r2SCAN run on CaBi2ZrS6 (C2/c) finished: mean atomic volume = 27 A^3/atom
r2SCAN run on ZnCu2V (Pmma) finished: crystallographic density D_x = 7.92 g cm⁻³, decomposition energy ΔE_d (compound minus competing phases) = 87 meV atom⁻¹, cohesion energy = 3.46 eV atom⁻¹, total DOS at the Fermi energy = 0.42 per eV per atom
r2SCAN+rVV10 run on ScCu3O3 (C2221) finished: calculated min. direct gap = 0.41 eV
r2SCAN+U run on Fe2NiO4 (Imma) finished: maximum on-site magnetic moment = 3.96 μB, magnetic polarization J = 0.32 T, min(E_non-FM) − E_FM = -187 meV per magnetic atom; vs experiment: Fe2NiO4 (inverse spinel, Fd-3m): ordered moment = 4.86 μB (for Fe, tetrahedral A site, neutron diffraction); Fe2NiO4 (spinel, Fd-3m): saturation magnetisation = 0.339 T (298 K)
r2SCAN run on B3NO6 (C2) finished: elastic shear modulus = 1 GPa, Young's modulus E = 1 GPa
r2SCAN run on CoGa2 (P4/mmm), (101) surface finished: work function = 4.5 eV
r2SCAN run on LiCo4Si8 (Pm-3m) finished: total magnetic moment per atom = 0.0 μ_B/atom
r2SCAN run on Mn2Cr2TiZr (Imm2) finished: total magnetic moment per atom = 0.0 μ_B/atom